{"formula": "Cu3MoTe4", "sg": "No. 215", "xc": "LDA", "remark": "doubtful: it includes the strain energy of another functional's geometry", "E_f [eV/atom]": -0.1}
{"formula": "O6SbSrV", "sg": "No. 2", "case": "P-1 configuration, 33% heteroatomic pairs", "xc": "SCAN+rVV10", "remark": "doubtful: it includes the strain energy of another functional's geometry", "E_f [eV/atom]": -2.5}
{"formula": "lead dioxide", "sg": "No. 141", "xc": "PBEsol", "E_f [eV/atom]": -0.9, "measured": "PbO2 (tetragonal, P42/mnm): formation enthalpy -277 kJ/mol"}
{"formula": "CoMn7", "sg": "No. 139", "xc": "PBEsol", "E_f [eV/atom]": 0.0}
{"formula": "CdSeSn", "sg": "No. 160", "xc": "r2SCAN", "E_f [eV/atom]": 0.0}
{"formula": "Cu2HgSnTe4", "sg": "I-42m", "xc": "HSE06", "remark": "doubtful: it includes the strain energy of another functional's geometry", "E_f [eV/atom]": -0.3}
{"formula": "AgCo7", "sg": "No. 187", "xc": "r2SCAN", "E_f [eV/atom]": 0.2}
{"formula": "Pd3Se2", "sg": "No. 155", "xc": "RPA@r2SCAN", "E_f [eV/atom]": -0.3}
{"formula": "AuFeGa2Rh4", "sg": "No. 123", "xc": "PET-OMat-S (machine-learned potential)", "remark": "doubtful: it relaxed to a cell whose proportions differ from the given one's by over 8%", "E_f [eV/atom]": -0.3}
{"formula": "Mg8S3O2SeTe2", "sg": "Pmm2", "xc": "SevenNet-l3i5 (machine-learned potential)", "remark": "doubtful: it relaxed to a cell whose proportions differ from the given one's by over 8%", "E_f [eV/atom]": -1.4}
{"formula": "Ga2Sb2Se3Te3", "sg": "No. 44", "xc": "PET-MAD-S 1.6 (machine-learned potential)", "remark": "doubtful: it relaxed to a cell whose proportions differ from the given one's by over 8%", "E_f [eV/atom]": -0.1}
{"formula": "PtS2Se2W", "sg": "No. 6", "xc": "rev-vdW-DF2", "E_f [eV/atom]": -0.3}
{"formula": "Sb4Se3", "sg": "No. 166", "xc": "PBEsol+D3(BJ)", "remark": "doubtful: it includes the strain energy of another functional's geometry", "E_f [eV/atom]": -0.1}
{"formula": "CoPt3Ni4", "sg": "P4/mmm", "xc": "MS-PBEl", "remark": "doubtful: it includes the strain energy of another functional's geometry", "E_f [eV/atom]": -0.1}
{"formula": "Cd3Ni", "sg": "No. 221", "xc": "PET-OMat-S (machine-learned potential)", "E_f [eV/atom]": 0.1}
{"formula": "Au5P2Y2", "sg": "No. 123", "xc": "PBEsol", "E_f [eV/atom]": -0.5}
{"formula": "Fe4Ga3Si", "sg": "No. 229", "xc": "PBEsol", "E_f [eV/atom]": -0.3}
{"formula": "Ni4Pt7", "sg": "No. 2", "xc": "vdW-DF-cx", "remark": "doubtful: it includes the strain energy of another functional's geometry", "E_f [eV/atom]": 0.0}
{"formula": "TiGe2", "sg": "I4/mmm", "xc": "LDA", "E_f [eV/atom]": -0.3}
{"formula": "AlCdCuS3", "sg": "No. 8", "xc": "optB88-vdW", "remark": "doubtful: it includes the strain energy of another functional's geometry", "E_f [eV/atom]": -1.0}
{"formula": "calcium hafnium sulfide", "sg": "No. 148", "xc": "r2SCAN", "E_f [eV/atom]": -2.1}
{"formula": "CdHg4MgSe2Te4", "sg": "No. 5", "xc": "LDA", "remark": "doubtful: it includes the strain energy of another functional's geometry", "E_f [eV/atom]": -0.2}
{"formula": "MgCdSnPbS4", "sg": "I-4", "xc": "LDA", "remark": "doubtful: it includes the strain energy of another functional's geometry", "E_f [eV/atom]": -0.7}
{"formula": "La2Ir4Si4ON", "sg": "P4/mmm", "xc": "vdW-DF-cx", "remark": "doubtful: it includes the strain energy of another functional's geometry", "E_f [eV/atom]": -1.3}